Simulation summary

bare (111)-oriented rhodium surface, surface Rh atom (bonded to H and 9 Rh, and to Se of the adsorbate; 0.1 Å above the adsorbate-free surface's top heavy atom; one of 2 alike) beside reacted H2Se (split into Se (on Rh) and 2 × H (on Rh)), 1.01 nm⁻² coverage by r2SCAN+rVV10 (remark: other products may be lower) -> length of the Rh–H bond 1.82 Å, shortest Rh–Rh bond 2.70 Å, largest bond length d(Rh–Rh) 2.75 Å, d(Rh–Se_ads) 2.39 Å